DFT results

At the r²SCAN level, orthorhombic CuAgS (space group Cmcm, orthorhombic) shows an optical dielectric constant of 9.99, a minimum optical vibrational frequency of 35 cm-1, a highest Γ-point phonon frequency including LO–TO splitting of 311 cm-1 and a frequency ω for in-phase motion of copper and its periodic copies of 134 cm-1.
According to r²SCAN, tetragonal TaO5P has an optical dielectric constant of 3.72, a minimum optical vibrational frequency of 47 cm-1, a highest Γ-point phonon frequency including LO–TO splitting of 1238 cm-1, a largest principal refractive index of 1.96 and a largest principal value of Z*(Ta) of 7.24 e.
According to r²SCAN, tetragonal W4Mg3Cs2O16 (space group I-42d, tetragonal) has an optical dielectric constant of 2.55, a wavenumber of the lowest optical phonon at the Γ point of 17 cm-1 and a highest Γ-point phonon frequency including LO–TO splitting of 1002 cm-1.
At the r²SCAN level, orthorhombic Zr2CeO6 (space group Pca21, orthorhombic) shows an optical dielectric constant of 5.66, a wavenumber of the lowest optical phonon at the Γ point of 67 cm-1, a highest Γ-point phonon frequency including LO–TO splitting of 784 cm-1 and an average frequency of the IR-active modes of 178 cm-1.
At the r²SCAN level, Y3ScO6 (space group Ia-3) shows an optical dielectric constant of 3.88, a wavenumber of the lowest optical phonon at the Γ point of 125 cm-1, a highest Γ-point phonon frequency including LO–TO splitting of 635 cm-1 and an average frequency of the IR-active modes of 298 cm-1.
At the r²SCAN level, monoclinic PdNa2F4 (space group P21/c, monoclinic) shows an optical dielectric constant of 2.35.
At the r²SCAN level, BaSO4 (space group I41/amd) shows an optical dielectric constant of 2.78, a wavenumber of the lowest optical phonon at the Γ point of -47 cm-1 and a highest Γ-point phonon frequency including LO–TO splitting of 1209 cm-1.
At the r²SCAN level, hexagonal BeLiSb (space group P63mc, hexagonal) shows an optical dielectric constant of 11.72, a wavenumber of the lowest optical phonon at the Γ point of 96 cm-1, a highest Γ-point phonon frequency including LO–TO splitting of 460 cm-1, a lowest polar phonon frequency of 221 cm-1 and a static birefringence of 0.19.